Computed values

## trigonal HfZrAsP(11-20) surface [#164], 3.7 Å film
MACE-MPA-0 (machine-learned potential) results
remark: doubtful
specific surface energy: 1.24 J/m^2

## trigonal PtSeTe [#164], neutral Te on the Pt site (next to 3 Se and 3 Te), 36-atom cell, from the pure elements
r²SCAN+SOC results
remark: doubtful: it includes the strain energy of another functional's geometry
E_form: 2.13 eV

## trigonal BaBe2ZnB2O6F2 [#147], neutral Zn on the Be site, 42-atom cell
B3LYP results
calculated largest gap near E_F: 7.115 eV
calculated HOMO-LUMO gap: 7.115 eV

## monoclinic BaIrSO [#11]
LDA results
DOS near E_F (about ±0.4 eV): 0.382 states/eV per atom

## orthorhombic Pd2Ni3GeSi3 [#38]
r2SCAN results
lattice parameter a: 3.590 Å
lattice parameter b: 10.78 Å
unit cell dimension c: 6.010 Å

## MgZnPt3Si [R3m]
PET-OMAD-S (machine-learned potential) results
mean atomic volume: 15.5 Å³ per atom

## Zr7TiN8 [P4/mmm], neutral N vacancy (site 4 of 4), 32-atom cell
r²SCAN+SOC results
DOS near E_F (about ±0.4 eV): 0.372 states/eV per atom

## chalcopyrite-type CuPN2, substitutional Sc on the Cu site, 1 in 8
LDA results
remark: doubtful: it includes the strain energy of another functional's geometry
energy of substitution: 0.11 eV

## monoclinic In5P4Sb(010) surface [#8], 8.5 Å film
r²SCAN+D3(BJ)-ATM results
electron affinity (EA): 3.77 eV

## orthorhombic Ga4AlSb5 [#22], substitutional Ge on the Sb site (site 3 of 3), 1 in 15
r²SCAN+SOC results
remark: doubtful: it includes the strain energy of another functional's geometry
energy of substitution: 0.24 eV

## rhombohedral Ta2Mo5 [#166], neutral Mo vacancy (next to 2 Mo and 6 Ta), 28-atom cell
PBEsol results
DOS near E_F (about ±0.4 eV): 0.621 states/eV per atom

## Pu2Ni2Sn [P4/mbm]
PET-OMat-S (machine-learned potential) results
remark: not the ground state
mean atomic volume: 19.7 Å³ per atom

## MgAgAs-type TiPtGe, substitutional Lu on the Pt site, 12.5% Lu
r2SCAN results
remark: doubtful: the cells may differ in a second way, such as a distortion that only some of them made, so their differences needn't come from the stated change
⟨d_NN⟩ (dopant site, 8-fold coordination): 2.916 Å
volumetric strain based on volume per atom: 0.523 %

## Sn2Ge2S3Se5, In substituting for Ge (next to 2 S and 4 Se) in a sheet, 1 in 4
HSE06 results
remark: doubtful
electron work function: 6.61 eV

## monoclinic Pt3SeS5 [#8], two-dimensional structure, 1 layer
mTASK results
remark: doubtful
ionisation energy: 6.20 eV

## monoclinic Be4SiC3N8 [#5]
HSE06 results
electron band mass: 0.38 mₑ

## trigonal TiNb5Al2C4 [#156], substitutional Zr on the Nb site (site 2 of 5), 1 in 20
AM05 results
remark: doubtful: it includes the strain energy of another functional's geometry
energy of substitution: -0.25 eV

## monoclinic Ca2LaInSe2S2 [#10]
r2SCAN results
formation energy per atom: -1.91 eV per atom

## rhombohedral LaYNi7 [#160]
PBEsol results
magnetization M: 0.12 μB/atom

## cubic WGa4 [#229], neutral W vacancy, 40-atom cell, W-rich
r²SCAN+D3(BJ)-ATM results
E_form: 4.49 eV

## orthorhombic GeSiCSn(010) surface [#25], 16.9 Å film
HSE12s results
remark: doubtful: it includes the strain energy of another functional's geometry
specific surface energy: 1.24 J/m^2

## monoclinic Hf5SnSb2 [#15], substitutional In on the Sn site, 1 in 4
HSE06 results
energy of substitution: 0.20 eV

## orthorhombic Sr2Rh5Sb4 [#69], substitutional Bi on the Sb site, 1 in 12
r2SCAN results
DOS near E_F (about ±0.4 eV): 0.520 states/eV per atom

## triclinic Y6SbP2Se3 [#2], substitutional C on the P site, 1 in 6
HSE06 results
remark: doubtful: it includes the strain energy of another functional's geometry
energy of substitution: 2.75 eV

## delafossite AgAlO2 [#166], substitutional Ta on the Ag site, 1 in 7
HISS results
calculated HOMO-LUMO gap: 1.306 eV
net μ_spin per cell: 2 Bohr magnetons

## tetragonal V7Ge [#139]
r2SCAN results
mean atomic volume: 13.4 Å³ per atom

## orthorhombic K2Ag2ZrTe4 [#21], substitutional Nb on the Zr site, 1 in 4
r²SCAN+rVV10 results
net μ_spin per cell: 1 Bohr magnetons
maximum site-projected spin moment: 0.723 Bohr magnetons

## rhombohedral Hf3TiSe8 [#166], two-dimensional structure, 1 layer
rev-vdW-DF2 results
formation energy per atom: -1.20 eV per atom

## rhombohedral CsK2Cu3Sb2 [#166], neutral K self-interstitial, 32-atom cell, from the pure elements
HSE06 results
remark: doubtful: it includes the strain energy of another functional's geometry
E_form: 1.49 eV

## tetragonal TiNb4C4(001) surface [#87], 4.4 Å film
HSE06 results
calculated energy band gap: 0.00 eV

## hexagonal V3Ag2SbS6 [#189], neutral vanadium vacancy, 36-atom cell
HSE06 results
DOS near E_F (about ±0.4 eV): 0.371 states/eV per atom

## tetragonal Li4SSe(101) surface [#123], 6.7 Å film
PBEsol results
mean nearest-neighbor separation: 2.459 Å
z_max − z_min of the slab's atomic positions: 4.770 Å
separation of the closest pair of atoms: 2.407 Å